{"formula": "RbCaCl3", "sg": "R3c", "case": "neutral Rb-on-Ca antisite, 40-atom cell, from the pure elements", "xc": "r2SCAN meta-GGA", "ΔEf [eV]": 5.49}
{"formula": "KH3Cu2P2O8F2", "sg": "C2/m", "case": "neutral F interstitial, 36-atom cell, from the pure elements", "xc": "DFT (PBEsol)", "remark": "doubtful", "ΔEf [eV]": -0.74}
{"formula": "SnCl2", "sg": "C2/m", "case": "neutral Cl vacancy (site 2 of 3), 27-atom cell, Cl-rich", "xc": "optB86b-vdW", "remark": "doubtful: it includes the strain energy of another functional's geometry", "ΔEf [eV]": 3.18}
{"formula": "SrCa3Ag4", "sg": "Pmm2", "case": "neutral Sr vacancy, 32-atom cell, from the pure elements", "xc": "DFT (PBEsol)", "ΔEf [eV]": 2.11}
{"formula": "LaPd4P2", "sg": "P42/mnm", "case": "neutral N interstitial, 28-atom cell, from the pure elements", "xc": "PET-OMAD-S (machine-learned potential)", "ΔEf [eV]": 0.60}
{"formula": "Hf3Ti2In3", "sg": "P63/mcm", "case": "neutral In vacancy, 32-atom cell, from the pure elements", "xc": "r2SCAN meta-GGA", "ΔEf [eV]": 3.21}
{"formula": "MgTi2Sn", "sg": "P4/mmm", "case": "neutral Mg vacancy, 32-atom cell, from the pure elements", "xc": "HSE06 hybrid DFT", "remark": "doubtful: it includes the strain energy of another functional's geometry", "ΔEf [eV]": 1.55}
{"formula": "AlInSe3", "sg": "#36", "case": "neutral antisite indium on the aluminum sublattice, 30-atom supercell, referenced to the pure elements", "xc": "SevenNet-l3i5+D3(BJ) (machine-learned potential)", "ΔEf [eV]": 0.86}
{"formula": "Zr5S8", "sg": "#166", "case": "neutral vacant sulfur site (3-fold site), supercell of 26 atoms, under zirconium-rich conditions", "xc": "HSE06 hybrid DFT", "remark": "doubtful: it includes the strain energy of another functional's geometry", "ΔEf [eV]": 1.18}
{"formula": "Ru2LaSrGe2", "sg": "#99", "case": "neutral antisite ruthenium on the lanthanum sublattice, 24-atom supercell, referenced to the pure elements", "xc": "r2SCAN meta-GGA", "ΔEf [eV]": 4.10}
{"formula": "Ti4CoBi2", "sg": "C2/c", "case": "neutral Ti vacancy, 28-atom cell, from the pure elements", "xc": "PET-OMat-S (machine-learned potential)", "ΔEf [eV]": 1.76}
{"formula": "Al2Ga6N5As3", "sg": "#1", "case": "neutral vacant nitrogen site (site 1 of 5), 32-atom supercell, referenced to the pure elements", "xc": "SOGGA", "remark": "doubtful: it includes the strain energy of another functional's geometry", "ΔEf [eV]": 1.86}
{"formula": "HfSeH2", "sg": "#166", "case": "neutral lithium at an interstitial site, 32-atom supercell, referenced to the pure elements", "xc": "DFT-LDA", "remark": "doubtful: it includes the strain energy of another functional's geometry", "ΔEf [eV]": -1.55}
{"formula": "V5B2C", "sg": "#140", "case": "neutral interstitial boron, 32-atom supercell, referenced to the pure elements", "xc": "DFT (PBEsol)", "ΔEf [eV]": 0.58}
{"formula": "YB", "sg": "#166", "case": "neutral interstitial yttrium, supercell of 28 atoms, under boron-rich conditions", "xc": "AM05", "remark": "doubtful: it includes the strain energy of another functional's geometry", "ΔEf [eV]": 5.04}
{"formula": "Ga5As3Sb2", "sg": "#119", "case": "neutral vacant antimony site, 30-atom supercell, referenced to the pure elements", "xc": "r2SCAN meta-GGA", "ΔEf [eV]": 3.03}
{"formula": "ZrHf3Se7Te", "sg": "#156", "case": "neutral vacant selenium site (site 5 of 7), 36-atom supercell, referenced to the pure elements", "xc": "rev-vdW-DF2", "ΔEf [eV]": 3.60}
{"formula": "LiBrF4", "sg": "#82", "case": "neutral interstitial bromine, 48-atom supercell, referenced to the pure elements", "xc": "DFT (PBEsol)", "ΔEf [eV]": 1.55}
{"formula": "CuKF3", "sg": "#221", "case": "neutral vacant copper site, 40-atom supercell, referenced to the pure elements", "xc": "r2SCAN+rVV10", "ΔEf [eV]": 2.14}
{"formula": "YbRu2Si2", "sg": "I4/mmm", "case": "neutral Ru vacancy, 25-atom cell, from the pure elements", "xc": "r2SCAN meta-GGA", "remark": "doubtful", "ΔEf [eV]": 2.42}
{"formula": "GaCuLa", "sg": "#157", "case": "neutral hydrogen at an interstitial site, 27-atom supercell, referenced to the pure elements", "xc": "PET-OMat-S (machine-learned potential)", "ΔEf [eV]": -0.53}
{"formula": "W5Ti3", "sg": "#12", "case": "neutral antisite titanium on the tungsten sublattice (next to 2 Ti and 6 W), supercell of 24 atoms, under titanium-rich conditions", "xc": "HSE06 hybrid DFT", "remark": "doubtful: it includes the strain energy of another functional's geometry", "ΔEf [eV]": 0.20}
{"formula": "Ti5P3", "sg": "#193", "case": "neutral vacant phosphorus site, supercell of 32 atoms, under phosphorus-rich conditions", "xc": "r2SCAN meta-GGA", "ΔEf [eV]": 4.18}
{"formula": "Ac2SiBr2", "case": "neutral antisite silicon on the bromine sublattice in a sheet, 35-atom supercell, referenced to the pure elements", "xc": "r2SCAN meta-GGA", "ΔEf [eV]": 4.17}
{"formula": "Ru3Mo2Si3Ge2", "sg": "#10", "case": "neutral vacant silicon site (next to 2 Ge, 2 Mo, 6 Ru and 4 Si), 30-atom supercell, referenced to the pure elements", "xc": "r2SCAN meta-GGA", "ΔEf [eV]": 1.13}
{"formula": "Pt5Cu7", "sg": "C2/m", "case": "neutral O interstitial, 36-atom cell, Pt-rich", "xc": "HSE06 hybrid DFT", "remark": "doubtful: it includes the strain energy of another functional's geometry", "ΔEf [eV]": 1.46}
{"formula": "NiIrY2B2N2", "sg": "#115", "case": "neutral vacant iridium site, 32-atom supercell, referenced to the pure elements", "xc": "DFT-LDA", "remark": "doubtful: it includes the strain energy of another functional's geometry", "ΔEf [eV]": 3.84}
{"formula": "Rh8La3Sr", "sg": "#160", "case": "neutral vacant lanthanum site (next to 4 La and 12 Rh), 36-atom supercell, referenced to the pure elements", "xc": "DFT (PBEsol)", "ΔEf [eV]": 3.30}
{"formula": "Al12Ga3Zn", "sg": "#123", "case": "neutral vacant gallium site (site 2 of 2), 32-atom supercell, referenced to the pure elements", "xc": "r2SCAN+SOC", "remark": "doubtful", "ΔEf [eV]": 0.42}
{"formula": "Hf2Nb2CN3", "sg": "P4/mmm", "case": "neutral Nb-on-Hf antisite (next to 2 C and 4 N), 32-atom cell, from the pure elements", "xc": "HSE06 hybrid DFT", "remark": "doubtful: it includes the strain energy of another functional's geometry", "ΔEf [eV]": 1.01}
{"formula": "Ti4Co7Si6", "sg": "Im-3m", "case": "neutral Si vacancy, 34-atom cell, from the pure elements", "xc": "DFT (PBEsol)", "ΔEf [eV]": 3.47}
{"formula": "Ni8HfMg3", "sg": "#8", "case": "neutral antisite nickel on the magnesium sublattice (next to 3 Hf, 1 Mg and 12 Ni), 36-atom supercell, referenced to the pure elements", "xc": "r2SCAN meta-GGA", "ΔEf [eV]": 0.63}